Computed values

formula, system, theory, remark, "zero-point energy of the transition state minus that of the reactant state, with hydrogen [eV]", "change in forward barrier height due to zero-point energy, deuterated [eV]", zero-point contribution to the barrier of the back reaction with hydrogen [eV], zero-point energy correction to the reverse barrier for deuterium [eV], "zero-point energy contribution to ΔE of reaction, with hydrogen [eV]", "reaction ZPE change, products minus reactants, with D [eV]"
•Ga≡N3 defect near the HfO2/GaN(0001) interface, "0.7 Å into the GaN from interface 1, the Ga face, (0001), of GaN against HfO2, total charge 0, reaction: Ga• + H2 → Ga-H + H", DFT (r2SCAN), "one path at one site in one model; the end was held apart, and is no minimum; the released atom ends up bonded, not free; a doubtful saddle; no saddle lies above both ends; only H's modes are counted; not checked against measurements", -0.109, -0.077, 0.000, 0.000, -0.109, -0.077
regular O site near the interface between amorphous InGa3Zn2O8 and amorphous HfO2 on top of it, "2.5 Å into the amorphous InGa3Zn2O8 from interface 1, total charge +1, reaction: O-H → H on another O, sought towards the channel's middle", DFT (r2SCAN), one path at one site in one model; only H's modes are counted; not checked against measurements, -0.145, -0.102, -0.133, -0.094, -0.012, -0.009
V_O near the a-Al2O3/a-In3GaZn2O8 interface, "0.4 Å into the amorphous In3GaZn2O8 from interface 1, total charge +1, reaction: H in the O vacancy → the vacancy + H on a nearby anion", DFT (r2SCAN), one path at one site in one model; only H's modes are counted; not checked against measurements, -0.073, -0.052, -0.181, -0.128, 0.107, 0.076
"dangling bond on a silicon atom with two nitrogen and one oxygen nearest neighbors, in the vicinity of the Si4O5N2/Si(001) interface", "4.1 Å into the amorphous Si4O5N2 from interface 1, total charge 0, reaction: Si-F + H2O → Si-OH + HF", DFT (r2SCAN), one path at one site in one model; an end point may not be fully relaxed; the path dips below its end; the products have a lower arrangement; only H's modes are counted; not checked against measurements, -0.143, -0.101, -0.109, -0.077, -0.035, -0.025
"near-interface V_O, a-Al2O3 on bixbyite In2O3(001)", "2.5 Å into the bixbyite In2O3 from interface 2, total charge 0, reaction: the O vacancy + H2 → 2 H on its cations", DFT (r2SCAN), one path at one site in one model; only H's modes are counted; not checked against measurements, -0.121, -0.086, -0.065, -0.046, -0.056, -0.040
O vacancy near the Si(001)/SiO2 boundary (model no. 2), "1.4 Å into the Si from interface 1, total charge 0, reaction: Si-Si + H2 → Si-H + H-Si", DFT (r2SCAN), one path at one site in one model; may include a change elsewhere in the stack; the reactants have a lower arrangement; only H's modes are counted; not checked against measurements, -0.035, -0.025, -0.098, -0.069, 0.063, 0.045
model 2 of the a-SiO2/a-InGaZnO4 interface with a nearby oxygen vacancy, "3.4 Å into the amorphous InGaZnO4 from interface 2, total charge +2, reaction: H in the O vacancy + H on a nearby anion → the vacancy + H2", DFT (r2SCAN), "one path at one site in one model; the end is hardly a minimum; the products have a lower arrangement; only H's modes are counted, with one too many at the saddle; not checked against measurements", -0.105, -0.074, 0.000, 0.000, -0.105, -0.074
Ge•(Si₂Ge) dangling bond near the relaxed Si0.75Ge0.25(001)/SiO2 boundary, "0.9 Å into the Si0.75Ge0.25 from interface 1, total charge 0, reaction: Ge• + H2 → Ge-H + H", DFT (r2SCAN), "one path at one site in one model; the released atom ends up bonded, not free; an end point may not be fully relaxed; only H's modes are counted; the same calculation in HSE06 missed its lab check", -0.095, -0.067, -0.109, -0.077, 0.014, 0.010
a regular Al-O bond near the interface of Al2O3 on As-terminated In0.5Ga0.5As(001), "1.0 Å into the amorphous Al2O3 from interface 1, the upper As-terminated (001) face of In0.5Ga0.5As against Al2O3, total charge 0, reaction: Al-O + H2O → Al-OH + H-O", DFT (r2SCAN), one path at one site in one model; the bonds that change differ from those named; the reactants have a lower arrangement; only H's modes are counted; not checked against measurements, -0.122, -0.087, -0.120, -0.085, -0.003, -0.002
"unsaturated bond on a Si atom bonded to three other Si atoms, close to the interface of HfSiO4 on Si(001)", "0.6 Å into the Si from interface 1, the upper (001) face of Si against HfSiO4, total charge 0, reaction: Si• + H2 → Si-H + H", DFT (r2SCAN), "one path at one site in one model; the released atom ends up bonded, not free; the products have a lower arrangement; only H's modes are counted; the same calculation in HSE06 missed its lab check", -0.143, -0.102, -0.043, -0.031, -0.100, -0.071
a Ga dangling bond (backed by three N) near the interface of Si3N4 on the polar faces of GaN, "0.6 Å into the GaN from interface 1, the Ga face, (0001), of GaN against Si3N4, total charge 0, reaction: Ga-H → bare Ga + H on a nearby anion", DFT (r2SCAN), one path at one site in one model; only H's modes are counted; not checked against measurements, -0.062, -0.044, -0.161, -0.114, 0.099, 0.070
V_O near the a-Al2O3/a-InGaZnO4 interface, "2.4 Å into the amorphous InGaZnO4 from interface 1, total charge +2, reaction: H in the O vacancy + H on a nearby anion → the vacancy + H2", DFT (r2SCAN), "one path at one site in one model; the reactants have a lower arrangement; only H's modes are counted, with one too many at the saddle; not checked against measurements", -0.113, -0.080, -0.021, -0.015, -0.093, -0.066
V_O near the a-HfO2/a-Al2O3 interface, "5.5 Å into the amorphous HfO2 from interface 1, total charge +1, reaction: H in the O vacancy → the vacancy + H on a nearby anion", DFT (r2SCAN), one path at one site in one model; only H's modes are counted; not checked against measurements, -0.016, -0.011, -0.147, -0.104, 0.131, 0.093
a Si dangling bond (backed by two C and one N) near the interface of nitrided SiO2 on 4H-SiC(11-20), "0.6 Å into the 4H-SiC from interface 1, total charge 0, reaction: Si-H + HF → Si-F + H2", DFT (r2SCAN), one path at one site in one model; the products have a lower arrangement; only H's modes are counted; not checked against measurements, -0.131, -0.093, -0.050, -0.035, -0.081, -0.057
gallium dangling bond back-bonded to three nitrogen atoms near the interface of Si3N4 on polar Al0.25Ga0.75N faces, "0.6 Å into the Al0.25Ga0.75N from interface 1, the metal face, (0001), of Al0.25Ga0.75N against Si3N4, total charge 0, reaction: Ga-H + H′2 → Ga-H′ + HH′", DFT (r2SCAN), one path at one site in one model; the bonds that change differ from those named; only H's modes are counted; not checked against measurements, 0.013, 0.009, 0.014, 0.010, -0.001, 0.000
V_O near the a-Al2O3/a-InGaZn4O7 interface, "5.1 Å into the amorphous Al2O3 from interface 2, total charge 0, reaction: the O vacancy + H2 → 2 H on its cations", DFT (r2SCAN), one path at one site in one model; only H's modes are counted; not checked against measurements, -0.148, -0.105, -0.151, -0.107, 0.003, 0.002